Simulation summary

A 2D form of SnGeTe2 was studied in rev-vdW-DF2 (remark: doubtful), where its E_vac − E_CBM equals 4.6 eV.

orthorhombic BaCaMg4Sb4 (Cmmm) (1 + 1 superlattice) was studied in LDA (remark: doubtful: the gap is so narrow that the bands may be inverted), where its effective mass of electrons equals 0.20 m_0.

tetragonal CaLiGa3 (I-4m2) was studied in PBEsol, where its enthalpy of formation equals -0.4 eV atom⁻¹.

HfTiN (P2/m) was studied in r²SCAN, where its atomic volume equals 14 A^3/atom.

Within BLYP, MgHgCd2Se4 (P2221) (2 + 2 superlattice) is found to have an enthalpy of formation of -0.8 eV atom⁻¹.

Within HSE06, PbTiS3 (Pm-3m) is found to have an enthalpy of formation of -0.9 eV atom⁻¹.

triclinic InAl2GaP2Sb2 (P1) was studied in r²SCAN, where its enthalpy of formation equals -0.4 eV atom⁻¹.

Within r²SCAN, rhombohedral WPd2Cd (R-3m) is found to have an enthalpy of formation of 0.0 eV atom⁻¹.